DFT results

According to MS1, Hf₃Ga₂ in P4/mbm, #127 has a formation energy of -0.50 eV/atom.
According to PBEsol, Ga₂Ge₂Te₇ in C2/m, #12 has a formation energy of 0.09 eV/atom.
At the HSE06 level, SrZn₅Se₆ in C2/m, #12 shows a formation energy of -0.81 eV/atom.
At the PBEsol level, ScLu₅N₆ in C2/m, #12 shows a formation energy of -1.95 eV/atom.
At the PBEsol+D3(BJ) level, SbGa₃P₄ in P3m1, #156 shows a formation energy of -0.06 eV/atom.
At the LDA level, InB₃AsSb₃ in Amm2, #38 shows a formation energy of 0.39 eV/atom.
At the vdW-DF-C09 level, Cu₃AuSn₆ in R3̄m, #166 (remark: doubtful: it includes the strain energy of another functional's geometry) shows a formation energy of 0.01 eV/atom.
At the TPSS level, Ta₂MoS₂Se₄ in P3m1, #156 (remark: doubtful: it includes the strain energy of another functional's geometry) shows a formation energy of -0.79 eV/atom.
According to HSE06, Sr₂TeSe₂ in I4/mmm, #139 has a formation energy of -1.67 eV/atom.
At the OFR2 level, NiSe₂ in Pbca, #61 (remark: doubtful: it includes the strain energy of another functional's geometry) shows a formation energy of -0.30 eV/atom. Measurements on NiSe2 (Pa-3) find a formation enthalpy of -108.78 kJ/mol, or -0.37582 eV/atom.
At the PBEsol level, ScTaZn₄ in P6₃mc, #186 shows a formation energy of -0.13 eV/atom.
At the SCAN level, TiNbRu₃Al₃ in Pmm2, #25 (remark: doubtful: it includes the strain energy of another functional's geometry) shows a formation energy of -0.51 eV/atom.